With r2SCAN+rVV10//rev-vdW-DF2, we obtain for c-C5H5(a) + O(a) → c-[CCHCHCHCH](a) + OH(a) on Ru(0001) (remark: the same calculation in rev-vdW-DF2 missed its lab check) a reaction barrier referenced to the separately adsorbed reactants of 1.85 eV.
With r2SCAN+rVV10//rev-vdW-DF2, we obtain for *MoO₂Br₂ + *B → *MoO₂Br + *BBr on Mo(111) (remark: the same calculation in rev-vdW-DF2 missed its lab check; only an estimate, as no saddle converged; a reactant or product has no intact minimum) a reaction barrier referenced to the separately adsorbed reactants of 1.06 eV.